DFT results

A-lanthanum sesquioxide, lanthanum-site manganese, charge 0, spin 2, about C1 symmetry, nucleus: La with 7 O at 2.34 to 2.98 Å, 3.91 Å from the atom with the most spin by hybrid DFT (HSE06) (remark: hardly checked against measurements for such a metal; the isotropic part lacks core polarization) → isotropic ¹³⁹La hyperfine coupling a 3.43 MHz, axial ¹³⁹La hyperfine coupling b (A∥ = a + 2b) 0.33 MHz